Computed values

Si on Ta's site in amorphous Cu50Ta50, mean over sites; RPBE on r2SCAN geometries (remark: not checked against measurements; a learned potential made the glass; only 2 sites gave a value); E_sub with μ_Si and μ_Ta set to the bulk elements -0.54 eV
gas-phase dissociation SiCl3(NEt2) → SiCl2(NEt2) + Cl; ωB97M-V//ωB97X-D3(BJ) (remark: not checked against measurements); dissociation energy at 0 K 4.83 eV
clean Si(001)-2×1, with its top layer of Ge, reaction Bi (adatom) + Ge (top layer) → Bi (top layer) + Ge (adatom) (incorporation of an adatom), simulation box cross-sectional area: 2.36 nm2; r2SCAN+rVV10 (remark: not checked against measurements); incorporation energy (negative if favourable) -0.24 eV
Ru(0001)-(1×1)-H with H in fcc sites, reaction MoO2Cl2 → MoO2Cl* + Cl*, 1.01 nm² of surface per supercell; r2SCAN+rVV10 (remark: this method missed its lab check on barriers; a lower path may exist); activation energy from the adsorbed state 0.95 eV; ΔE‡ relative to the separated reactants 0.47 eV